TlCuNiF6 (space group F-43m) by r²SCAN+U => volume per atom 13.5 Å³/atom